We ran r2SCAN meta-GGA on MgCdS$_{4}$C$_{4}$N$_{4}$ (Pc) and found that its density is 1.73 g cm⁻³ and its cohesive energy E$_{c}$ is 4.67 eV atom⁻¹.

We ran linear response in r2SCAN on Th2Pb (I4/mcm) and found that its λ$_{ep}$ (r2SCAN) is 0.31.

When Pb$_{3}$TeO$_{4}$I$_{2}$ (Amm2) is calculated with r2SCAN meta-GGA, the total magnetic moment per atom is 0.00 μB per atom.

When TaTi$_{4}$Hf (P6/mmm) is calculated with PET-OMAD, Reuss's bound at 300 K (on a structure that the potential relaxed and DFT didn't), the K$_{R}$ (300 K, MLIP) is 113 GPa.

We ran PBEsol, at 300 K with vibrations on Zr3AlN (Cmcm) and found that its V(300 K) from PBEsol including phonons is 17.22 A^3/atom.

When GaPdLi (F$\bar{4}$3m) is calculated with r2SCAN meta-GGA, the total magnetic moment per atom is 0.00 μB per atom.

When SnNa (P4/mmm) is calculated with PBEsol with the coupling to phonons, the electronic heat capacity coefficient γ$_{el}$ is 3.19 mJ/(mol K²).

When Cd$_{6}$K$_{4}$As$_{5}$ (I4/mmm) (wavelength: 1550, thickness: 10) is calculated with r2SCAN meta-GGA, the lowest principal plasma energy is 0.33 eV, the ratio of the second-largest to the largest principal plasma energy is 1, the photon-energy span of the optically clear window above the lowest-lying plasmon mode is 0.00 eV, the 1550 nm reflectivity is 43 %, the quasi-static Q$_{LSPR}$ (−ε$_{1}$/ε$_{2}$) at 1550 nm is 0.00 and the L* is 67.

When double perovskite InNaRb$_{2}$F$_{6}$ is calculated with r2SCAN+rVV10, the volume is 15.9 A^3/atom.

When thiospinel CuTi2S4 (Fd-3m) is calculated with r2SCAN meta-GGA, the total magnetic moment per atom is 0.10 μB per atom.

We ran PBEsol, of the electrons alone, at long wavelengths on NaTe$_{2}$O$_{6}$ (C2/m) and found that its refraction index is 2.778 and its birefringence Δn is 0.751.

When HfCuNaSe$_{3}$ (Cmcm) is calculated with r2SCAN+rVV10 with independent particles and HSE06's gap, where absorption reaches 1 per μm (remark: by direct transitions alone, 0.07 eV above the indirect gap), the E(α = 1 μm⁻¹) is 1.11 eV.

When K5Na5Ga2O8 (Cm) is calculated with r2SCAN meta-GGA, the density is 3.00 g cm⁻³, the energy relative to competing phases is 79 meV per atom and the cohesive energy E$_{c}$ is 3.50 eV atom⁻¹.

We ran a calculation of effective masses (r2SCAN on HSE06's structure, without spin-orbit coupling) on Dion–Jacobson Ta$_{3}$Ba$_{2}$CsO$_{10}$ and found that its average hole effective mass is 2.31 m0, its electron density-of-states effective mass is 0.86 m0, its electron effective mass in the lightest direction is 0.30 m0, its energy of the next band above the CBM at the same k-point, relative to the CBM is 0.64 eV, its hole density-of-states effective mass is 4.08 m0 and its hole effective mass in the lightest direction is 1.54 m0.

When cuprous chloride (CuCl) (P3$_{1}$21) is calculated with r2SCAN meta-GGA, the total magnetic moment per atom is 0.00 μB per atom.

When YbTiN2 (R-3m) is calculated with PBEsol, quasi-harmonic to first order, the α$_{L}$ (directional mean, 300 K, PBEsol) is 10.1 ppm/°C, the average linear thermal expansion coefficient from 300 to 1000 K calculated with PBEsol is 11.7 ppm/°C and the average Grüneisen parameter at 300 K (PBEsol) is 2.18.